BeZnS2 (P3m1, No. 156), +3% biaxial strain in the (0001) plane, other dimensions held by PBE → average nearest-neighbor distance 2.209 Å, d_min(Zn–first shell) 2.341 Å, longest center-to-vertex distance in the Zn coordination polyhedron 2.366 Å
chalcopyrite magnesium silicon nitride, +3% uniaxial strain along [110] by PBE → lowest optical phonon frequency at Γ (imaginary shown as negative) 264.7 1/cm
AuCuSnBi (P3m1, No. 156) by PBE → volume 23 Å3/atom
Ba3Cd3SiGe2 (R32, No. 155) by SevenNet-0 (machine-learned potential) → volume 31 Å3/atom
ZrNb5CN5 (P4mm) by MACE-MPA-0 (machine-learned potential) → volume 11 Å3/atom
MoTe2 (molybdenum(IV) telluride), 2D sheet by PBE → VBM depth below vacuum 4.9 eV
Sc2InGaSe6 (R3, No. 146), +2% biaxial strain in the (0001) plane by SevenNet-0 (machine-learned potential) → volume 25 Å3/atom
LiBaGaP2 (I-4m2, No. 119), -1% uniaxial strain along [001] by GLLB-SC → calculated E_g^dir 1.375 eV
ZnSnSe2 (Pm) by BLYP → volume 30 Å3/atom
TaMoSe4, 2D sheet, +2% uniaxial strain in its plane, at right angles to a shortest lattice vector, other dimensions held by r²SCAN → WF 5.6 eV
In2GaAlS6 (P-6m2, No. 187) by SevenNet-0 (machine-learned potential) → lowest optical phonon frequency at Γ (imaginary shown as negative) -66.02 1/cm
BiVSe4 (P-6m2, No. 187) by PBE+D3(BJ) → volume 23 Å3/atom
TiO2 (titania) (Pnma, No. 62), +0.75% shear strain between [100] and [010] by PBEsol+U → average electronic part of the relative permittivity 4.074, static refractive index n(0) averaged over directions 2.018; vs observed: unstrained TiO2 (anatase, I41/amd): refractive index 2.554 (at 589 nm); unstrained TiO2 (rutile, P42/mnm): electronic permittivity 7 (single crystal, direction not clearly stated)
Ru3Pt (Pmm2, No. 25) by LDA → electronic DOS in a window of about ±0.2 eV centered on the Fermi energy 1.065 states/eV per atom, average electron speed at the Fermi level 3.902 10⁵ m/s
Bi2CoFeO6 (R3, No. 146) by MACE-MPA-0 (machine-learned potential) → elastic modulus C44 33.90 GPa, ν (Hill average) 0.289, longitudinal wave velocity of the polycrystalline aggregate 3.864 km/s, S-wave velocity of the polycrystalline material 2.104 km/s, Debye temperature (elastic) 297.3 K
CuPt-ordered Ga2AsSb (R3m, No. 160) by revPBE+D3(BJ) → electronic DOS in a window of about ±0.4 eV centered on the Fermi energy 0.049 states/eV per atom
GdCo2Ge (Pnma, No. 62) by PBE+U → formation energy from the elements -0.3 eV per atom
cubic potassium hexachlorostannate(IV) (Fm-3m, No. 225) by PBEsol → total-energy difference E − E_P4/mnc 5.20 meV/atom
In2SeS, sheet by HSE06 → calculated band gap E_g 2.4 eV
CdPSe3 (R-3) by LDA → calculated E_g^dir 1.259 eV
pyrargyrite silver orthothioantimonite, at 1 GPa by PBE → unit-cell edge length a 10.85 Å, c-axis lattice parameter 9.394 Å, mass density 5.637 g/cm3, average nearest-neighbor distance 2.441 Å, d_min(S–first shell) 2.431 Å, longest center-to-vertex distance in the S coordination polyhedron 2.501 Å; vs observed: Ag3SbS3 (R3c) at ambient pressure: density 5.85 g/cm³; Ag3SbS3 (pyrargyrite, R3c) at ambient pressure: a = 11.052, c = 8.718 Å
Cs3K2Cl5 (P4/mmm, No. 123) by PBE → calculated E_g^dir 4.928 eV
LaGaSe3 (Imma, No. 74) by PET-OMAD-S (machine-learned potential) → volume 25 Å3/atom
TaTi3Si2Ge2 (Pmmm, No. 47) by PBEsol (remark: doubtful: it includes the strain energy of another functional's geometry) → formation energy from the elements -0.5 eV per atom
RbNa2MnF5 (P4/mbm, No. 127) by PBE+U → maximum atom-resolved spin moment 4.610 μ_B
NaCl-type hafnium monocarbide, -1% biaxial strain in the (001) plane by r²SCAN → electronic DOS in a window of about ±0.2 eV centered on the Fermi energy 0.130 states/eV per atom
wurtzite MgTe (P63mc), +2% biaxial strain in the (0001) plane, other dimensions held by GW (G₀W₀@PBE) → calculated band gap E_g 3.3 eV; vs observed: unstrained MgTe (β, wurtzite, P63mc): band gap 3.49 eV (direct)
BaSr2O3 (P-3m1, No. 164) by PBEsol → unit-cell edge length a 3.707 Å, c-axis lattice parameter 9.131 Å, mass density 5.511 g/cm3, average nearest-neighbor distance 2.609 Å, d_min(Ba–first shell) 2.699 Å, longest center-to-vertex distance in the Ba coordination polyhedron 2.699 Å
ilmenite-type magnesium metastannate by PBEsol → calculated E_g^dir 2.720 eV
SiC (carborundum) (P3m1, No. 156) by SCAN (remark: doubtful: it includes the strain energy of another functional's geometry) → formation energy from the elements 0.6 eV per atom; vs observed: SiC (phase not stated): formation enthalpy -65.3 kJ/mol, or -0.338 eV/atom (298 K, marked uncertain)
GeSi7 (Pm, No. 6), on the lattice of SnSi7 by PBEsol → calculated band gap E_g 0.3 eV
TiTaAl4 (Imma, No. 74) by MACE-MPA-0 (machine-learned potential) (remark: without LO-TO splitting) → top zone-centre optical mode 341 1/cm